crystal	symmetry	method	volume per atom [Å3/atom]
MgCu2SiTe4	I-42m	DFT (r2SCAN)	27.8
LaNiCd	P-62m	vdW-DF2	24.6